Computed values

Ni4Al [Imma, #74], (001) surface, d_slab = 17.8 Å; MACE-MPA-0 (machine-learned potential); surface energy 2.52 J/m²
Co5Pt2 [C2/m, #12]; PBEsol; volume per atom 11.9 Å3/atom
YSc4Hf [Amm2]; r2SCAN+SOC; near-Fermi-level density of states (DOS, window half-width ≈ 0.4 eV) 1.445 states/eV per atom
Sc4BiS3 [Pmmm, #47]; r2SCAN; calculated band gap 0.00 eV
La2Pd4P3 [C2, #5]; HSE06; near-Fermi-level density of states (DOS, window half-width ≈ 0.4 eV) 0.178 states/eV per atom
In4PAsSb2 [P3m1, #156], (11-20) surface, d_slab = 4.4 Å; r2SCAN; ⟨dNN⟩ 2.627 angstrom; z_max − z_min of the slab's atomic positions 3.121 angstrom; closest atom–atom distance 2.491 angstrom
V3Ru [Fm-3m, #225], Va(Ru)[0], 32-atom simulation cell; r2SCAN+SOC; near-Fermi-level density of states (DOS, window half-width ≈ 0.4 eV) 0.892 states/eV per atom
Sn4Cd2Te3S3 [Amm2, #38]; r2SCAN; near-Fermi-level density of states (DOS, window half-width ≈ 0.4 eV) 0.134 states/eV per atom